Calculated properties

β-Si3N4(0001) with 6.0 NH2 and 6.0 NH per nm², surface N atom (bonded to 2 H and Si, and to Hf of the adsorbate; donating an H bond to N; 0.2 Å above the adsorbate-free surface's top heavy atom) beside the adsorbed product of the step N-Hf(NEtMe)3* + N2H4 → N-Hf(NEtMe)2(NHNH2)* + HNEtMe (earlier: Hf(NEtMe)4 binds at N-H and loses NEtMe as HNEtMe), coverage 0.67 per nm² | r²SCAN ΔSCF on r²SCAN+rVV10 geometries (remark: its lab check passed, but had no case like this; the product may have lower forms) | core-level N 1s binding energy (from the vacuum level of the adsorbate-free surface, calibrated to one measured line) 402.21 eV | core-level N 1s binding-energy shift (relative to the substrate's own line) 1.79 eV | initial-state part of the N 1s shift (relative to the substrate's own line) 1.17 eV | final-state (screening) part of the N 1s shift (relative to the substrate's own line) 0.62 eV